optB88-vdW//rev-vdW-DF2 gives the reaction Ru(tmm)(CO)3* → Ru(CH2C(CH)CH2)(CO)3* + H* on Ru(10-15) precovered with 2.4 tmm per nm² (1.69 nm² cell, tmm: trimethylenemethane) (remark: the same calculation in rev-vdW-DF2 missed its lab check on clean surfaces' barriers; the barrier may be far too high, as the path may not begin at the reactant's lowest pose) an energy of the transition state relative to the gas-phase reactant of -1.92 eV and an energy of the transition state less that on the clean surface, both relative to the gas of 1.84 eV. RPBE//rev-vdW-DF2 predicts that the reaction HCOOH* → CHOH* + O* on Mo(321) precovered with 6.3 Br per nm² (1.11 nm² cell) (remark: any barrier to entering the layer is left out) has an energy of the transition state relative to the gas-phase reactant of 0.80 eV.